Calculated properties

According to r2SCAN+rVV10, tetragonal SrTiO3(001) with a TiO2 top layer, initially bare, after 7.4 HCl per nm² are adsorbed (1.21 nm² slab cell) (remark: a rebuilt layer, which a real surface needn't reach; from a provisional projection) has a mean Cl-Sr ICOHP (added Cl bonded to 1 Sr and 1 Ti) of -1.00 eV, a mean Cl-Sr bond order ICOBI (added Cl bonded to 1 Sr and 1 Ti) of 0.13, a mean Cl-Ti ICOHP (added Cl bonded to 1 Sr and 1 Ti) of -2.91 eV and a mean Cl-Ti bond order ICOBI (added Cl bonded to 1 Sr and 1 Ti) of 0.51.